[r2SCAN+rVV10] OH-terminated α-cristobalite SiO2(101) (4.9 single silanols/nm²), etch step (*NH)(*O)2SiF + HF(g) + HF(g) → (*O)2SiF2···*NH2 + HF(g) (HF adding across the Si-N back bond, with a second HF as the proton's relay; NH in place of one of the site's O neighbours), 1.63 nm^2 surface supercell (remark: this method missed its lab check on barriers; a better way to the gas may need less): overall energy barrier, desorption included (largest energy rise from any state to any later state) = 0.72 eV
[r2SCAN+rVV10] Ru(0001) with 1.0 Br per nm² on its terrace, etch step *Ru + *Br → RuBr(g) (the Ru is an adatom, and takes Br from the terrace), 1.01 nm² cell (remark: not checked against measurements; the open-shell product is less sure): overall energy barrier, desorption included (largest energy rise from any state to any later state) = 5.77 eV
[BEEF-vdW on rescaled rev-vdW-DF2 geometries] nitrogen diffusion from below toward the Rh(111) surface, 1.8 N atoms/nm², from the lowest-energy site at a depth of 2.15–4.3 Å to the lowest-energy site within 2.15 Å below the surface: overall activation energy (no ZPE) = 1.58 eV
[rev-vdW-DF2//r2SCAN+rVV10] Nb(110) with 7.3 F per nm² on its terrace, etch step *NbF3 + *F → NbF4(g) (the Nb is an adatom, and takes F from the terrace), 1.23 nm² cell (remark: not checked against measurements; the open-shell product is less sure; the saddle may be that of another motion): overall energy barrier, desorption included (largest energy rise from any state to any later state) = 2.92 eV
[RPBE on rescaled rev-vdW-DF2 geometries] hydrogen diffusion from below toward the Ir(111) surface, 1.7 H atoms/nm², from the lowest-energy site at a depth of 2.15–4.3 Å to the lowest-energy site within 2.15 Å below the surface: overall activation energy (no ZPE) = 0.44 eV
[ωB97M-V//r2SCAN+rVV10] H-covered GaN(0001), with one Si atom in the nearest like top site that isn't bonded to the site, reaction H* + H* → H2(g) (recombinative desorption) at two neighbouring top atoms (Ga-H and Ga-H), fractional H surface coverage 0.75, slab supercell with 1.05 nm² surface area per side (remark: r2SCAN+rVV10 missed its lab check on barriers; its electronic state is in doubt): overall activation energy, largest rise from any state to a later one, with desorption included = 2.54 eV
[rev-vdW-DF2] inward hopping of N atoms at the NiSi(111) surface with Ni/Si termination, axes b < a < c, the most weakly bound atom of an adsorbed layer of 5.2 N atoms/nm² (4 per cell), with the others left on the surface, from its most stable site up to 2.15 Å deep to that 2.15 to 4.3 Å deep (remark: not checked against measurements; the layer reconstructs the surface, and other reconstructions may be lower): overall activation energy (no ZPE) = 1.38 eV, ZPE correction to the activation energy = -0.04 eV, attempt frequency at 300 °C = 9.3e+12 s⁻¹
[r2SCAN+rVV10 on rescaled rev-vdW-DF2 geometries] migration of the C atom deeper into Mo3Si at its Si-terminated (110) surface, C areal density 1.5 nm⁻², initial state: most stable surface site, final state: most stable subsurface site no deeper than 2.15 Å (remark: not checked against measurements): overall activation energy (no ZPE) = 0.78 eV
[rev-vdW-DF2//r2SCAN+rVV10] hydroxylated monoclinic ZrO2 (-111) slab, 4.5 bridging OH per nm², etch step *Zr + *OH + HF(g) + H2O(g) → *Zr-F + H2O(g) + H2O(g) (HF turning OH into H2O, with H2O as the proton's relay), 1.33 nm^2 surface supercell (remark: not checked against measurements; no saddle was found; the barrier from the intact adsorbed state is unknown): overall energy barrier, desorption included (largest energy rise from any state to any later state) = 1.67 eV
[rev-vdW-DF2] inward oxygen diffusion at TiSi2(111) (C54 phase, Si-terminated), axes a < b < c, 1.5 O atoms/nm², from its most stable site on the surface to that up to 2.15 Å deep (remark: not checked against measurements; the clean surface is partly reconstructed): overall activation energy (no ZPE) = 1.75 eV, ZPE correction to the activation energy = -0.02 eV, attempt frequency at 300 °C = 4.3e+12 s⁻¹
[rev-vdW-DF2//r2SCAN+rVV10] (0001) facet of LaF3, ligand transfer F* + SiCl(CH3)3 → Cl* + SiF(CH3)3, which hands Cl to a top La atom (originally bonded to 9 F), 1.33 nm^2 surface supercell (remark: r2SCAN+rVV10 missed its lab check on barriers; includes a rearrangement after desorption): overall energy barrier, desorption included (largest energy rise from any state to any later state) = 0.78 eV
[RPBE//r2SCAN+rVV10] NiCl2(10-14), ligand transfer Cl* + Si(CH3)3(NMe2) → NMe2* + SiCl(CH3)3, which hands NMe2 to a top Ni atom (originally bonded to 5 Cl), 1.44 nm² cell (remark: r2SCAN+rVV10 missed its lab check on barriers; includes a rearrangement after desorption; its electronic state is in doubt): overall energy barrier, desorption included (largest energy rise from any state to any later state) = 1.91 eV